Computed values

Within r²SCAN, amorphous Fe49Co27Ta18B6 (remark: a learned potential made the glass; this method failed its lab check) is found to have a vibrational thermal conductivity at 300 K of 0.66 W/(m K).
amorphous Co-B-W (28 at.% B and 6 at.% W, balance Co) was studied in r²SCAN (remark: a learned potential made the glass; this method failed its lab check), where its vibrational thermal conductivity at 300 K equals 0.81 W/(m K).
Within r²SCAN, amorphous Co-B-Y (26 at.% B and 15 at.% Y, balance Co) (remark: a learned potential made the glass; this method failed its lab check) is found to have a vibrational thermal conductivity at 300 K of 0.66 W/(m K).
amorphous Fe-Co-B-P (28 at.% Co, 19 at.% B and 12 at.% P, balance Fe) was studied in r²SCAN (remark: a learned potential made the glass; this method failed its lab check), where its vibrational thermal conductivity at 300 K equals 0.83 W/(m K).
amorphous Fe-B-Si-P (8 at.% B, 7 at.% Si and 5 at.% P, balance Fe) was studied in r²SCAN (remark: a learned potential made the glass; this method failed its lab check), where its vibrational thermal conductivity at 300 K equals 0.90 W/(m K).
Within r²SCAN, amorphous Fe-B-Ta (15 at.% B and 12 at.% Ta, balance Fe) (remark: a learned potential made the glass; this method failed its lab check) is found to have a vibrational thermal conductivity at 300 K of 0.71 W/(m K).
amorphous Co-Fe-P-Nb (30 at.% Fe, 22 at.% P and 11 at.% Nb, balance Co) was studied in r²SCAN (remark: a learned potential made the glass; this method failed its lab check), where its vibrational thermal conductivity at 300 K equals 0.78 W/(m K).
amorphous Fe-Co-B (32 at.% Co and 25 at.% B, balance Fe) was studied in r²SCAN (remark: a learned potential made the glass; this method failed its lab check), where its vibrational thermal conductivity at 300 K equals 0.91 W/(m K).
amorphous Fe-B-Zr-Mo (26 at.% B, 11 at.% Zr and 5 at.% Mo, balance Fe) was studied in r²SCAN (remark: a learned potential made the glass; this method failed its lab check), where its vibrational thermal conductivity at 300 K equals 0.74 W/(m K).
Within r²SCAN, amorphous Fe67B25Hf8 (remark: a learned potential made the glass; this method failed its lab check) is found to have a vibrational thermal conductivity at 300 K of 0.71 W/(m K).
amorphous Fe-B-C (28 at.% B and 5 at.% C, balance Fe) was studied in r²SCAN (remark: a learned potential made the glass; this method failed its lab check), where its vibrational thermal conductivity at 300 K equals 0.84 W/(m K).